Simulation summary

At the HSE06 level, BiLiSrTe3 [P21/m] shows a mean distance from Bi to its 6 nearest neighbours of 3.139 Å.
At the r2SCAN level, Cd2ScLaCs2S6 [C2/m] (superlattice with 1/1 periodicity) shows an onset of strong absorption (10 per μm) of 3.174 eV, a reflectance at 589 nm of 17.44 %, a refractive index at 589 nm of 2.434, an extinction coefficient at 589 nm of 0.000, a refractive index at 193 nm of 2.120 and an extinction coefficient at 193 nm of 1.340.
According to BLYP, Au10CrTi [Pmma] (superlattice with 2/2 periodicity) (remark: doubtful: it includes the strain energy of another functional's geometry) has a formation energy of 0.0 eV/atom.
According to HSE06, CdCoNd2Mg [P4/mmm] has a net magnetic moment of 1.3 μB/atom.